Simulation summary

Task: estimate the DFT-PBE result for the (100) facet of ThGa₂ [P4/nmm, tetragonal].
Answer: γ_surf 0.96 J m⁻²

Q: What does DFT-r2SCAN give for the (0001) surface of Pt2ZrAl [P63/mmc]?
A: The γ_surf is 2.02 J m⁻².

Task: estimate the r²SCAN+rVV10 result for the (201̄) facet of ThN₂H₂ [P2₁/m, monoclinic].
Answer: γ_surf 0.62 J m⁻²

Q: What does r²SCAN+rVV10 give for the (102) facet of NiS₂ [C2/c, monoclinic] (ISPIN = 1)?
A: The γ_surf is 0.72 J m⁻².

Task: estimate the DFT-r2SCAN result for the (001) facet of Pt₅Si₂ [I4/mmm, tetragonal] (alternate slab termination).
Answer: γ_surf 1.83 J m⁻²

Task: estimate the r²SCAN+rVV10 result for the (101̄1) facet of Ba₃AsN [P6₃/mmc, hexagonal] (remark: may be polar).
Answer: γ_surf 0.60 J m⁻²

Task: estimate the DFT-PBE result for the (010) facet of Ba₃Cu₂Au₂ [Immm, orthorhombic].
Answer: γ_surf 0.25 J m⁻²

Task: estimate the r²SCAN+rVV10 result for the (0001) facet of KNa₃Th₂P₄ [P3̄m1, trigonal] (alternate slab termination) (remark: may be polar).
Answer: γ_surf 0.63 J m⁻²

Task: estimate the r²SCAN+rVV10 result for the (001) facet of Li₂Nb₈Rh₇Pt₂ [I4/mmm, tetragonal].
Answer: γ_surf 0.56 J m⁻²

Q: What does DFT-r2SCAN give for the (100) facet of LaDySi [Pnma, orthorhombic]?
A: The γ_surf is 1.06 J m⁻².

Q: What does r²SCAN+rVV10 give for the (0001) surface of Ba2P [P-3m1]?
A: The γ_surf is 0.27 J m⁻².

Task: estimate the DFT-r2SCAN result for the (310) facet of Ba₂CaPd₂ [P4/mbm, tetragonal].
Answer: γ_surf 0.52 J m⁻²